Simulation summary

When SrSiO3 (Pm-3m) is calculated with r2SCAN+D4, the static dielectric constant is 19.6. In the lab, SrSiO3 (C2/c) shows a static permittivity of 7 (approximate value).
When Ba4 Se3 Sr2 Te3 (P-1, triclinic) is calculated with DFT-PBEsol, the static dielectric constant is 13.2.
When Al1 B2 Ba1 Ga1 O7 (R3, rhombohedral) (+2.4% axial strain along [11-20] at fixed cross-section) is calculated with DFT-r2SCAN, the static dielectric constant is 6.4.
We ran DFT-r2SCAN on Al3 As3 In2 P2 (R3m, rhombohedral) and found that its static dielectric constant is 11.2.
We ran r2SCAN+D3(BJ)-ATM on F6 Hg1 Sr2 (Immm, orthorhombic) and found that its static dielectric constant is 8.0.
When F6 Ga1 Sc1 (Fm-3m, cubic) is calculated with DFT-PBEsol, the static dielectric constant is 7.0.
We ran DFT-r2SCAN on Li2 Mg1 N2 Zn1 (R3m, rhombohedral) (+1.5% shear, axes [11-20] and [1-100]) and found that its static dielectric constant is 12.0.
When Cl6 Cs1 In1 K1 Y1 (R3, rhombohedral) is calculated with DFT-PBEsol, the static dielectric constant is 11.5.
We ran DFT-PBEsol on Ba3 In2 O6 (I4/mmm, tetragonal) (ε_[110] = +1%, uniaxial) and found that its static dielectric constant is 30.5.
When H1 K1 Na1 Sb1 (P3m1, trigonal) is calculated with DFT-r2SCAN, the static dielectric constant is 11.4.
We ran DFT-PBEsol on MgCd4Se5 (I-4m2) (remark: doubtful) and found that its static dielectric constant is 10.3.
When dilithium peroxide (LiO) (C2/m, monoclinic) is calculated with DFT-r2SCAN, the static dielectric constant is 6.5.
We ran r2SCAN+D3(BJ)-ATM on Cd2 In1 K1 Se4 (I-42m, tetragonal) (remark: doubtful: it relaxed to a cell whose proportions differ from the given one's by over 8%) and found that its static dielectric constant is 10.7.
We ran DFT-r2SCAN on CaAl2S4 (Cccm) and found that its static dielectric constant is 9.8.
We ran DFT-PBEsol on Mg4TaNbN6 (Cm) (+0.8% biaxial strain in the (100) plane) and found that its static dielectric constant is 10.5.
We ran DFT-r2SCAN on Ba2 La1 O6 Ta1 (R-3, rhombohedral) and found that its static dielectric constant is 44.7. Measurements on Ba(La0.5Ta0.5)O3 (alloy) find a static permittivity of 37 (ceramic, microwave frequency).